amorphous In67Mg19W14 oxide by r²SCAN+rVV10 (remark: a learned potential made the glass; this method failed its lab check; its conductivities tend to be low) => Allen-Feldman thermal conductivity at 300 K 0.747 W/(m K), thermal diffusivity at 300 K 0.302 mm²/s
a-Zr₁₇.₃Ta₇.₇Ti₇.₁O₆₇.₉ by r²SCAN+rVV10 (remark: a learned potential made the glass; this method failed its lab check; its conductivities tend to be low) => Allen-Feldman thermal conductivity (600 K) 1.11 W/(m K)